DFT results

| formula | symmetry | case | functional | remark | result |
|---|---|---|---|---|---|
| Mo3Ti(110) surface | Fm-3m, No. 225 | 11.0 Å thick film | DFT (r2SCAN) | - | mean nearest-neighbour distance 2.668 Å; slab thickness between the outermost nuclei 8.924 Å; shortest interatomic contact 2.586 Å |
| ZnTiZr4(101) surface | P4/mmm, No. 123 | 12.0 Å thick film | DFT (r2SCAN) | - | mean nearest-neighbour distance 2.970 Å; slab thickness between the outermost nuclei 10.98 Å; shortest interatomic contact 2.901 Å |
| PbMgF6(11-20) surface | R-3, No. 148 | 5.3 Å thick film | DFT (r2SCAN) | - | mean nearest-neighbour distance 1.953 Å; slab thickness between the outermost nuclei 5.734 Å; shortest interatomic contact 1.884 Å |
| CoSrO6At(11-20) surface | P312, No. 149 | 5.2 Å thick film | hybrid DFT (HSE06) | - | mean nearest-neighbour distance 1.856 Å; slab thickness between the outermost nuclei 4.327 Å; shortest interatomic contact 1.628 Å |
| AlIrMn2(110) surface | F-43m, No. 216 | 4.1 Å thick film | DFT (r2SCAN) | - | mean nearest-neighbour distance 2.576 Å; slab thickness between the outermost nuclei 2.778 Å; shortest interatomic contact 2.528 Å |
| RuMoV(100) surface | P4/nmm, No. 129 | 6.0 Å thick film | DFT (r2SCAN) | - | mean nearest-neighbour distance 2.412 Å; slab thickness between the outermost nuclei 4.353 Å; shortest interatomic contact 2.295 Å |
| tin ditelluride | R-3m, No. 166 | sheet, 1L | rev-vdW-DF2 | - | mean nearest-neighbour distance 3.005 Å; height difference Δz between the highest and lowest atoms 9.370 Å; unit cell dimension a 4.224 Å |
| NiCo2Y3(110) surface | P4/mmm, No. 123 | 7.0 Å thick film | DFT (r2SCAN) | - | mean nearest-neighbour distance 2.846 Å; slab thickness between the outermost nuclei 4.822 Å; shortest interatomic contact 2.732 Å |
| Sn2CuCo(11-20) surface | P-6m2, No. 187 | 8.0 Å thick film | DFT-PBEsol | - | mean nearest-neighbour distance 2.515 Å; slab thickness between the outermost nuclei 6.307 Å; shortest interatomic contact 2.351 Å |
| Bi3Ba(111) surface | Pm-3m, No. 221 | 8.8 Å thick film | DFT (r2SCAN) | - | mean nearest-neighbour distance 3.407 Å; slab thickness between the outermost nuclei 5.832 Å; shortest interatomic contact 3.280 Å |
| PdCs2S2(100) surface | Cmc21, No. 36 | 7.4 Å thick film | DFT (r2SCAN) | - | mean nearest-neighbour distance 2.696 Å; slab thickness between the outermost nuclei 6.278 Å; shortest interatomic contact 2.092 Å |
| Ir5MoV4(110) surface | P4/mmm, No. 123 | 3.9 Å thick film | DFT (r2SCAN) | - | mean nearest-neighbour distance 2.479 Å; slab thickness between the outermost nuclei 2.223 Å; shortest interatomic contact 2.439 Å |
| TiAl2PbO6(001) surface | C2/c, No. 15 | 8.3 Å thick film | hybrid DFT (HSE06) | - | mean nearest-neighbour distance 1.847 Å; slab thickness between the outermost nuclei 7.010 Å; shortest interatomic contact 1.728 Å |
| Sr2Zn2GeSn(11-20) surface | P-6m2, No. 187 | 4.5 Å thick film | DFT (r2SCAN) | - | mean nearest-neighbour distance 2.692 Å; slab thickness between the outermost nuclei 2.650 Å; shortest interatomic contact 2.377 Å |
| Co | - | (0001) film, about 15 Å thick, with Fe for the outermost Co | DFT-PBEsol | - | mean nearest-neighbour distance 2.303 Å; height difference Δz between the highest and lowest atoms 13.52 Å; nearest-neighbor distance between a substituted site and the rest of the film 2.400 Å |
| Y3Sb2S | P-3m1 | (11-20) surface, 12.5 Å film | DFT (r2SCAN) | - | mean nearest-neighbour distance 2.881 Å; slab thickness between the outermost nuclei 11.17 Å; shortest interatomic contact 2.713 Å |
| TiHfGe(001) surface | I4/mmm, No. 139 | 22.1 Å thick film | DFT (r2SCAN) | - | mean nearest-neighbour distance 2.711 Å; slab thickness between the outermost nuclei 19.57 Å; shortest interatomic contact 2.673 Å |
| NaLi2Sb | Fm-3m | (110) surface, 12.0 Å film | hybrid DFT (HSE06) | - | mean nearest-neighbour distance 2.854 Å; slab thickness between the outermost nuclei 9.856 Å; shortest interatomic contact 2.750 Å |
| BaCaSb | P4/nmm | (001) surface, 17.6 Å film | DFT (r2SCAN) | - | mean nearest-neighbour distance 3.395 Å; slab thickness between the outermost nuclei 15.48 Å; shortest interatomic contact 3.239 Å |
| Ba2ScO4 | I4/mmm | (001) surface, 19.8 Å film | DFT (r2SCAN) | - | mean nearest-neighbour distance 2.263 Å; slab thickness between the outermost nuclei 17.54 Å; shortest interatomic contact 2.081 Å |
| barium indium oxide(001) surface | C2/m, No. 12 | 17.8 Å thick film | hybrid DFT (HSE06) | - | mean nearest-neighbour distance 2.168 Å; slab thickness between the outermost nuclei 17.05 Å; shortest interatomic contact 1.978 Å |
| Ca2Mg6Y | P6/mmm | (11-20) surface, 13.6 Å film | DFT (r2SCAN) | - | mean nearest-neighbour distance 3.165 Å; slab thickness between the outermost nuclei 12.15 Å; shortest interatomic contact 2.994 Å |
| SnFeMnTa(110) surface | F-43m, No. 216 | 8.6 Å thick film | DFT (r2SCAN) | - | mean nearest-neighbour distance 2.606 Å; slab thickness between the outermost nuclei 7.621 Å; shortest interatomic contact 2.535 Å |
| tantalum(IV) oxide(010) surface | P21/c, No. 14 | 4.8 Å thick film | hybrid DFT (HSE06) | - | mean nearest-neighbour distance 1.918 Å; slab thickness between the outermost nuclei 4.709 Å; shortest interatomic contact 1.893 Å |
| RbK5As2 | P3m1 | (11-20) surface, 8.7 Å film | DFT (r2SCAN) | - | mean nearest-neighbour distance 3.354 Å; slab thickness between the outermost nuclei 8.600 Å; shortest interatomic contact 3.225 Å |
| SnHf3Se8 | P2/m, No. 10 | sheet, 2 layers thick | HSE06+D3 | - | mean nearest-neighbour distance 2.668 Å; height difference Δz between the highest and lowest atoms 9.516 Å; average interlayer spacing 6.378 Å |
| MoNbSe4 | C2/m, No. 12 | sheet, 2 layers thick | r²SCAN+D3(BJ) | - | mean nearest-neighbour distance 2.545 Å; height difference Δz between the highest and lowest atoms 9.786 Å; average interlayer spacing 6.415 Å |
| PdCoRh2Sc4(10-10) surface | R-3m, No. 166 | 5.2 Å thick film | DFT (r2SCAN) | - | mean nearest-neighbour distance 2.563 Å; slab thickness between the outermost nuclei 3.874 Å; shortest interatomic contact 2.468 Å |
| NiPdCo2(11-20) surface | P-6m2, No. 187 | 5.1 Å thick film | DFT (r2SCAN) | - | mean nearest-neighbour distance 2.411 Å; slab thickness between the outermost nuclei 4.252 Å; shortest interatomic contact 2.337 Å |
| SnPd2Hf | - | (110) film, thickness ≈ 9 Å, Mg substituted for the outermost Hf | DFT-PBEsol | - | mean nearest-neighbour distance 2.730 Å; height difference Δz between the highest and lowest atoms 7.100 Å; nearest-neighbor distance between a substituted site and the rest of the film 2.857 Å |
| AlMnCr(100) surface | I4mm, No. 107 | 5.7 Å thick film | DFT-PBEsol | doubtful: the cell's symmetry or starting geometry may have kept it from a lower structure | mean nearest-neighbour distance 2.247 Å; slab thickness between the outermost nuclei 4.963 Å; shortest interatomic contact 2.115 Å |
| Mg2Zn3Se2Te3 | R3m | (11-20) surface, 4.3 Å film | hybrid DFT (HSE06) | - | mean nearest-neighbour distance 2.541 Å; slab thickness between the outermost nuclei 3.123 Å; shortest interatomic contact 2.389 Å |